DFT results

At the transition-state theory on r2SCAN+rVV10 level, the reaction Hf(NMe2)4 → C8H23HfN4* + H* (by C-H scission, on the surface's metal atoms; Hf(NMe2)4 = tetrakis(dimethylamido)hafnium) at a full inhibitor layer of butanethiol (bound by BuSH → C4H9S* + ½ H2; 5.3 per nm²), less one molecule per cell, on 0.50 ML O/W(110) in the (2×1) phase (3-fold hollow sites) (cell footprint 1.70 nm², gas pressure set to 10 Pa) (remark: not checked against measurements; a product has no bond to the surface, and might desorb; assumes that the H is carried off; the reference layer relaxed to a lower form; with estimated vibrations) shows a log10 of the net rate per site in s⁻¹, ignoring competing reactions (150 °C) of -23.4, a log10 of the net rate per site in s⁻¹, ignoring competing reactions (250 °C) of -20.3 and a log10 of the net rate per site in s⁻¹, ignoring competing reactions (350 °C) of -18.2.

At the transition-state theory on rev-vdW-DF2//r2SCAN+rVV10 level, the reaction MoO2Cl2 → MoO2Cl* + Cl* at a full inhibitor layer of aniline (bound by aniline → C6H6N* + ½ H2; 4.0 per nm²), less one molecule per cell, on Ru(0001) surface covered by a quarter monolayer of oxygen on hcp sites in a (2×2) pattern (cell footprint 1.76 nm², gas pressure set to 10 Pa) (remark: not checked against measurements; an upper limit; with estimated vibrations) shows a log10 of the net rate per site in s⁻¹, ignoring competing reactions (250 °C) of 4.2, a log10 of the net rate per site in s⁻¹, ignoring competing reactions (400 °C) of 3.6 and a log10 of the net rate per site in s⁻¹, ignoring competing reactions (550 °C) of 0.6.

According to transition-state theory on rev-vdW-DF2//r2SCAN+rVV10, the reaction O-H* + SiHCl3 → O-SiCl3* + H2 on a-Al2O3 with a surface OH coverage of 7.2 per nm² (cell footprint 1.11 nm², gas pressure set to 10 Pa) (remark: this method missed its lab check on sticking probabilities; a higher saddle may lie on the way; includes a surface proton's move; one patch of a glass that a learned potential made; other bonds change too; the slab has a lower form) has a log10 of the net rate per site in s⁻¹, ignoring competing reactions (150 °C) of 0.9, a log10 of the net rate per site in s⁻¹, ignoring competing reactions (250 °C) of 0.5, a log10 of the net rate per site in s⁻¹, ignoring competing reactions (350 °C) of 0.2 and a log10 of the net rate per site in s⁻¹, ignoring competing reactions (450 °C) of 0.0.

At the transition-state theory on rev-vdW-DF2//r2SCAN+rVV10 level, the reaction Hf(NMe2)4 → C8H23HfN4* + H* (by C-H scission; Hf(NMe2)4 = tetrakis(dimethylamido)hafnium) at a full inhibitor layer of butanal (bound by butanal → C4H7O* + H*; 3.8 per nm²), less one molecule per cell, on bare C54-TiSi2(001) (1.57 nm² cell, gas at 10 Pa) (remark: not checked against measurements; a product has no bond to the surface, and might desorb; assumes that the H is carried off; the inhibitors move aside, over an unknown barrier; the slab has a lower form; with estimated vibrations) shows a log10 of the net rate per site in s⁻¹, ignoring competing reactions (150 °C) of -10.2, a log10 of the net rate per site in s⁻¹, ignoring competing reactions (250 °C) of -9.7 and a log10 of the net rate per site in s⁻¹, ignoring competing reactions (350 °C) of -9.3.

According to transition-state theory on rev-vdW-DF2//r2SCAN+rVV10, the reaction SnCl4 → SnCl3* + Cl* (opening one of the surface's Si-Si bonds) on Si(100)-2×1:Cl, with a single Cl on every dimer atom (cell footprint 1.18 nm², gas pressure set to 10 Pa) (remark: this method missed its lab check on sticking probabilities; an approximate top, which may be no true saddle; its electronic state is in doubt; the product can fall back, so it assumes a further step that takes 1 s; with estimated vibrations) has a log10 of the net rate per site in s⁻¹, ignoring competing reactions (150 °C) of -26.4, a log10 of the net rate per site in s⁻¹, ignoring competing reactions (250 °C) of -23.8, a log10 of the net rate per site in s⁻¹, ignoring competing reactions (350 °C) of -22.0 and a log10 of the net rate per site in s⁻¹, ignoring competing reactions (450 °C) of -20.7.

According to transition-state theory on rev-vdW-DF2//r2SCAN+rVV10, the reaction Mo(NMe2)3* + H2 → MoH(NMe2)2* + HNMe2 on β-Si3N4(0001) with 6.0 OH and 6.0 NH per nm², carrying the product of O-H* + Mo(NMe2)4 → O-Mo(NMe2)3* + HNMe2 (cell footprint 1.50 nm², gas pressure set to 10 Pa) (remark: not checked against measurements; a bond of the adsorbed molecule is much longer than in the gas; the precursor's own reaction is doubtful; the slab has a lower form) has a log10 of the net rate per site in s⁻¹, ignoring competing reactions (150 °C) of -11.0, a log10 of the net rate per site in s⁻¹, ignoring competing reactions (250 °C) of -8.4, a log10 of the net rate per site in s⁻¹, ignoring competing reactions (350 °C) of -6.7 and a log10 of the net rate per site in s⁻¹, ignoring competing reactions (450 °C) of -5.4.

At the transition-state theory on rev-vdW-DF2//r2SCAN+rVV10 level, the reaction [C4H9S]* + Mo(CO)6 → [C4H9S]Mo(CO)5* + CO at a full inhibitor layer of butanethiol (bound by BuSH → C4H9S* + ½ H2; 5.6 per nm²), less one molecule per cell, on clean (100)-oriented TiN surface (cell footprint 1.78 nm², gas pressure set to 10 Pa) (remark: not checked against measurements; an unconfirmed saddle; the reference layer relaxed to a lower form; with estimated vibrations) shows a log10 of the net rate per site in s⁻¹, ignoring competing reactions (150 °C) of -32.5, a log10 of the net rate per site in s⁻¹, ignoring competing reactions (250 °C) of -26.6 and a log10 of the net rate per site in s⁻¹, ignoring competing reactions (350 °C) of -22.7.

According to transition-state theory on optB88-vdW//r2SCAN+rVV10, the reaction Cl* + Hf(MeCp)2Me(OMe) → OMe* + Hf(MeCp)2MeCl (Hf(MeCp)2Me(OMe) = methoxo(methyl)bis(methylcyclopentadienyl)hafnium) on chlorinated monoclinic HfO2(-111), with 2.3 terminal Cl and 6.9 bridging Cl per nm² (1.31 nm² cell, gas at 10 Pa) (remark: r2SCAN+rVV10 missed its lab check on sticking probabilities; includes the strain of a crowded layer; with estimated vibrations) has a log10 of the net rate per site in s⁻¹, ignoring competing reactions (150 °C) of -15.2, a log10 of the net rate per site in s⁻¹, ignoring competing reactions (250 °C) of -13.1, a log10 of the net rate per site in s⁻¹, ignoring competing reactions (350 °C) of -11.6 and a log10 of the net rate per site in s⁻¹, ignoring competing reactions (450 °C) of -10.6.

According to transition-state theory on rev-vdW-DF2//r2SCAN+rVV10, the reaction Ru(EtCp)2 → C14H17Ru* + H* (by C-H scission, and then H2O leaves to the gas; Ru(EtCp)2 = bis(ethylcyclopentadienyl)ruthenium) at a full inhibitor layer of (dimethylamino)trimethylsilane (bound by SiMe3(NMe2) + H* → SiC3H9* + C2H7N; 2.8 per nm²), less one molecule per cell, on native oxide of Co metal (wurtzite CoO(0001) model, 5.7 bridging OH groups per nm²) (cell footprint 1.40 nm², gas pressure set to 10 Pa) (remark: not checked against measurements; this method nearly closes the oxide's gap; with estimated vibrations) has a log10 of the net rate per site in s⁻¹, ignoring competing reactions (150 °C) of -2.0, a log10 of the net rate per site in s⁻¹, ignoring competing reactions (250 °C) of -1.9 and a log10 of the net rate per site in s⁻¹, ignoring competing reactions (350 °C) of -1.9.

According to transition-state theory on optB88-vdW//r2SCAN+rVV10, the reaction O-H* + Mo(PhEt)2 → O-Mo(PhEt)(PhEt·H)* (Mo(PhEt)2 = bis(ethylbenzene)molybdenum) on amorphous Si2N2O with 1.7 NH2, 3.4 OH and 3.4 NH per nm² (1.18 nm² cell, gas at 10 Pa) (remark: r2SCAN+rVV10 missed its lab check on sticking probabilities; a higher saddle may lie on the way; a lower path may exist; an unconfirmed saddle; from a constrained structure, not a true saddle; its edge-sharing tetrahedra may be unusually reactive; one patch of a glass that a learned potential made; the product can fall back, so it assumes a further step that takes 1 s; the slab has a lower form) has a log10 of the net rate per site in s⁻¹, ignoring competing reactions (150 °C) of -10.2, a log10 of the net rate per site in s⁻¹, ignoring competing reactions (250 °C) of -11.1, a log10 of the net rate per site in s⁻¹, ignoring competing reactions (350 °C) of -11.7 and a log10 of the net rate per site in s⁻¹, ignoring competing reactions (450 °C) of -12.1.

According to transition-state theory on rev-vdW-DF2//r2SCAN+rVV10, the reaction MoCl5 → MoCl4* + Cl* at a full inhibitor layer of (dimethylamino)trimethylsilane (bound by SiMe3(NMe2) → SiC5H14N* + ½ H2; 2.0 per nm²), less one molecule per cell, on bare rhodium(111) (cell footprint 0.99 nm², gas pressure set to 10 Pa) (remark: not checked against measurements; its electronic state is in doubt; r2SCAN+rVV10's magnetism here may be an artefact; with estimated vibrations) has a log10 of the net rate per site in s⁻¹, ignoring competing reactions (250 °C) of 4.1, a log10 of the net rate per site in s⁻¹, ignoring competing reactions (400 °C) of 4.1 and a log10 of the net rate per site in s⁻¹, ignoring competing reactions (550 °C) of 4.0.

According to transition-state theory on optB88-vdW//r2SCAN+rVV10, the reaction [C6H6N]* + SiH(NMe2)3 → NMe2* + [C6H6N]SiH(NMe2)2 (SiH(NMe2)3 = tris(dimethylamino)silane) at a full inhibitor layer of aniline (bound by aniline → C6H6N* + ½ H2; 5.4 per nm²) on bare copper(111) (cell footprint 1.48 nm², gas pressure set to 10 Pa) (remark: not checked against measurements; a higher saddle may lie on the way; a surface atom is drawn up, over an unknown barrier; an inhibitor lifts off the surface, over an unknown barrier; from a constrained structure, not a true saddle; with estimated vibrations) has a log10 of the net rate per site in s⁻¹, ignoring competing reactions (150 °C) of -17.1, a log10 of the net rate per site in s⁻¹, ignoring competing reactions (250 °C) of -14.3 and a log10 of the net rate per site in s⁻¹, ignoring competing reactions (350 °C) of -12.3.

At the transition-state theory on optB88-vdW//r2SCAN+rVV10 level, the reaction Ru(EtCp)2 → Ru(EtCp)* + EtCp* (Ru(EtCp)2 = bis(ethylcyclopentadienyl)ruthenium) at a full inhibitor layer of aniline (bound by aniline → aniline*; 1.3 per nm²), less one molecule per cell, on bare iridium(111) (cell footprint 1.59 nm², gas pressure set to 10 Pa) (remark: not checked against measurements; from a constrained structure, not a true saddle; with estimated vibrations) shows a log10 of the net rate per site in s⁻¹, ignoring competing reactions (150 °C) of 4.2, a log10 of the net rate per site in s⁻¹, ignoring competing reactions (250 °C) of 4.1 and a log10 of the net rate per site in s⁻¹, ignoring competing reactions (350 °C) of 4.1.

At the transition-state theory on r2SCAN+rVV10 level, the reaction MoO2Br* + H2 → (MoO2Br·H2)* (with its H-H bond parted) on hydroxylated monoclinic ZrO2(-111) slab with 4.5 bridging OH groups per square nanometre, bearing the O-H* + MoO2Br2 → O-MoO2Br* + HBr product (cell footprint 1.33 nm², gas pressure set to 10 Pa) (remark: not checked against measurements; a structure isn't fully relaxed; the product can fall back, so it assumes a further step that takes 1 s; with estimated vibrations) shows a log10 of the net rate per site in s⁻¹, ignoring competing reactions (150 °C) of -16.3, a log10 of the net rate per site in s⁻¹, ignoring competing reactions (250 °C) of -14.1, a log10 of the net rate per site in s⁻¹, ignoring competing reactions (350 °C) of -13.8 and a log10 of the net rate per site in s⁻¹, ignoring competing reactions (450 °C) of -13.5.

At the transition-state theory on rev-vdW-DF2//r2SCAN+rVV10 level, the reaction Hf(NEtMe)4 → C12H31HfN4* + H* (by C-H scission, on the surface's metal atoms; Hf(NEtMe)4 = tetrakis(ethylmethylamido)hafnium) on Mo(110), with half a layer of O in threefold hollows (2×1) (1.12 nm² cell, gas at 10 Pa) (remark: this method missed its lab check on sticking probabilities; assumes that the H is carried off; crowded by its periodic images; other bonds change too; with estimated vibrations) shows a log10 of the net rate per site in s⁻¹, ignoring competing reactions (150 °C) of 4.1, a log10 of the net rate per site in s⁻¹, ignoring competing reactions (250 °C) of 4.1, a log10 of the net rate per site in s⁻¹, ignoring competing reactions (350 °C) of 4.0 and a log10 of the net rate per site in s⁻¹, ignoring competing reactions (450 °C) of 4.0.

According to transition-state theory on rev-vdW-DF2//r2SCAN+rVV10, the reaction Hf(MeCp)2Me2 → C14H19Hf* + H* (by C-H scission; Hf(MeCp)2Me2 = dimethylbis(methylcyclopentadienyl)hafnium) on a-MoO3 surface (4.1 OH nm⁻²) representing the native oxide of molybdenum (cell footprint 1.46 nm², gas pressure set to 10 Pa) (remark: this method missed its lab check on sticking probabilities; a higher saddle may lie on the way; an unconfirmed saddle; an upper limit; one patch of a glass that a learned potential made; other bonds change too; with estimated vibrations) has a log10 of the net rate per site in s⁻¹, ignoring competing reactions (150 °C) of -11.9, a log10 of the net rate per site in s⁻¹, ignoring competing reactions (250 °C) of -10.0, a log10 of the net rate per site in s⁻¹, ignoring competing reactions (350 °C) of -10.2 and a log10 of the net rate per site in s⁻¹, ignoring competing reactions (450 °C) of -10.8.

According to transition-state theory on HSE06-D3(BJ)//r2SCAN+rVV10, the reaction O-[C6H11]* + HfCl4 → O-HfCl3* + [C6H11]Cl at a full inhibitor layer of 3-hexyne (bound by hexyne + H* → C6H11*; 2.7 per nm²) on amorphous WO3 with an OH density of 4.1 nm⁻², as a model of native W oxide (cell footprint 1.46 nm², gas pressure set to 10 Pa) (remark: not checked against measurements; from a constrained structure, not a true saddle; one patch of a glass that a learned potential made; the separated products may be too high; with estimated vibrations) has a log10 of the net rate per site in s⁻¹, ignoring competing reactions (150 °C) of -18.5, a log10 of the net rate per site in s⁻¹, ignoring competing reactions (250 °C) of -15.1 and a log10 of the net rate per site in s⁻¹, ignoring competing reactions (350 °C) of -12.8.

At the transition-state theory on HSE06-D3(BJ)//r2SCAN+rVV10 level, the reaction O-[C6H15Si]* + HfCl4 → O-HfCl3* + [C6H15Si]Cl at a full inhibitor layer of (tert-butyl)(dimethylamino)dimethylsilane (bound by SiMe2(tBu)(NMe2) + H* → SiC6H15* + C2H7N; 2.1 per nm²) on a-SiO2 with a surface OH coverage of 4.1 per nm² (cell footprint 1.45 nm², gas pressure set to 10 Pa) (remark: not checked against measurements; one patch of a glass that a learned potential made; the slab has a lower form; with estimated vibrations) shows a log10 of the net rate per site in s⁻¹, ignoring competing reactions (150 °C) of -20.2, a log10 of the net rate per site in s⁻¹, ignoring competing reactions (250 °C) of -16.5 and a log10 of the net rate per site in s⁻¹, ignoring competing reactions (350 °C) of -13.9.

At the transition-state theory on optB88-vdW//r2SCAN+rVV10 level, the reaction [C4H7O]* + Hf(NMe2)4 → NMe2* + [C4H7O]Hf(NMe2)3* (Hf(NMe2)4 = tetrakis(dimethylamido)hafnium) at a full inhibitor layer of butanal (bound by butanal → C4H7O* + ½ H2; 5.4 per nm²), less one molecule per cell, on bare platinum(111) (cell footprint 1.67 nm², gas pressure set to 10 Pa) (remark: not checked against measurements; from a constrained structure, not a true saddle; the product can fall back, so it assumes a further step that takes 1 s; the reference layer relaxed to a lower form; with estimated vibrations) shows a log10 of the net rate per site in s⁻¹, ignoring competing reactions (150 °C) of -24.1, a log10 of the net rate per site in s⁻¹, ignoring competing reactions (250 °C) of -23.0 and a log10 of the net rate per site in s⁻¹, ignoring competing reactions (350 °C) of -22.3.

According to transition-state theory on optB88-vdW//r2SCAN+rVV10, the reaction Hf(NMe2)4 → Hf(NMe2)3* + NMe2* (Hf(NMe2)4 = tetrakis(dimethylamido)hafnium) at a full inhibitor layer of aniline (bound by aniline + OH* → C6H6N* + H2O; 4.9 per nm²), less one molecule per cell, on (0001)-oriented wurtzite ZnO with a hydroxyl-terminated surface carrying 5.6 bridged OH groups/nm² (cell footprint 1.44 nm², gas pressure set to 10 Pa) (remark: not checked against measurements; from a constrained structure, not a true saddle; the final products' energy is unknown; the polar slab has an unscreened field; with estimated vibrations) has a log10 of the net rate per site in s⁻¹, ignoring competing reactions (150 °C) of -45.9, a log10 of the net rate per site in s⁻¹, ignoring competing reactions (250 °C) of -38.6 and a log10 of the net rate per site in s⁻¹, ignoring competing reactions (350 °C) of -33.6.

At the transition-state theory on rev-vdW-DF2//r2SCAN+rVV10 level, the reaction Ge-H* + Ru(tmm)(CO)3 → Ge-Ru(CO)3(tmm·H)* (Ru(tmm)(CO)3 = tricarbonyl(trimethylenemethane)ruthenium) on Si-OH/Ge-H-terminated Si0.5Ge0.5(100), every dimer having OH on its Si and H on its Ge, on alternate sides of the row (cell footprint 1.22 nm², gas pressure set to 10 Pa) (remark: this method missed its lab check on sticking probabilities; one random arrangement of the alloy) shows a log10 of the net rate per site in s⁻¹, ignoring competing reactions (150 °C) of -14.0, a log10 of the net rate per site in s⁻¹, ignoring competing reactions (250 °C) of -11.5, a log10 of the net rate per site in s⁻¹, ignoring competing reactions (350 °C) of -9.8 and a log10 of the net rate per site in s⁻¹, ignoring competing reactions (450 °C) of -9.5.

At the transition-state theory on optB88-vdW//r2SCAN+rVV10 level, the reaction Ru(EtCp)* + H2 → RuH(EtCp)* + H* (with that H on an atom that held the fragment) on product state of O-H* + Ru(EtCp)(NC4H4) → O-Ru(EtCp)* + pyrrole on a-Ta2O5 at 4.7 OH nm⁻² (cell footprint 1.27 nm², gas pressure set to 10 Pa) (remark: not checked against measurements; one patch of a glass that a learned potential made; the product can fall back, so it assumes a further step that takes 1 s; the slab has a lower form; with estimated vibrations) shows a log10 of the net rate per site in s⁻¹, ignoring competing reactions (150 °C) of -17.3, a log10 of the net rate per site in s⁻¹, ignoring competing reactions (250 °C) of -16.2, a log10 of the net rate per site in s⁻¹, ignoring competing reactions (350 °C) of -15.5 and a log10 of the net rate per site in s⁻¹, ignoring competing reactions (450 °C) of -15.0.